Simulation summary

Q: What does PBEsol with the coupling to phonons give for Hf$_4$ZrN$_5$ (R3m, rhombohedral)?
A: The Sommerfeld constant γ is 14.07 mJ/(mol K²).

Q: What does PBEsol with the coupling to phonons give for Sc$_3$Mg$_2$Pd$_3$ (P6$_3$/mcm, hexagonal)?
A: The Sommerfeld constant γ is 28.76 mJ/(mol K²).